DFT results

## InGaZnO4 with an amorphous structure, O atom (bonded to 2 In and 2 Zn; 3.70 Å from the defect) at an O vacancy (charge 0; the missing O was bonded to 1 In and 2 Zn; nearest metals Zn at 1.9 Å, In at 1.9 Å, Zn at 2.3 Å, Ga at 2.8 Å and Ga at 3.0 Å)
r2SCAN meta-GGA results
remark: not checked against measurements; a learned potential made the glass; with the core hole its sign may differ
initial-state O 1s binding-energy shift (relative to its element's mean in the defect-free film): -0.30 eV
initial-state O 1s binding-energy shift (relative to the same atom without the defect): -0.01 eV